Simulation summary

Calculations on HfO₀.₈N₀.₈ glass with r2SCAN+rVV10 (remark: a learned potential made the glass) yield an electronic contribution to the dielectric constant of 6.14 and a static permittivity εs of 26.1.